GaB₄As₄Sb (No. 82)
functional: MS-B86bl
cell volume per atom: 16.3 Å^3/atom

zinc-blende strontia
functional: HSE06 hybrid DFT
computed band-gap energy: 3.85 eV
experiment: SrO (Fm-3m): band gap 5.8 eV

W₂SO₅ (No. 99), +1.5% biaxial strain in the (110) plane
functional: PBE0
lowest Γ-point phonon frequency excluding acoustic modes (imaginary reported as negative): -101.5 cm-1

La2PdSi3 (Pmm2), +1% biaxial strain in the (001) plane
functional: optB88-vdW
near-Fermi-level density of states (DOS, window half-width ≈ 0.2 eV): 0.434 states/eV per atom

barium copper silver germanide Ba₂CuAgGe₆ (No. 38)
functional: vdW-DF-cx
remark: doubtful: it includes the strain energy of another functional's geometry
ΔH_f: -0.44 eV/atom

ordered Hg₀.₂Zn₀.₈Te (No. 82)
functional: PET-OMAD-S (machine-learned potential)
ΔH_f: -0.35 eV/atom

MgHfAg₄ intermetallic (No. 65), at 1.5 GPa
functional: r2SCAN+SOC
near-Fermi-level density of states (DOS, window half-width ≈ 0.2 eV): 0.376 states/eV per atom

Lu2C3N6 (R-3c), +1.6% uniaxial strain along [1-100]
functional: SG4
computed band-gap energy: 4.00 eV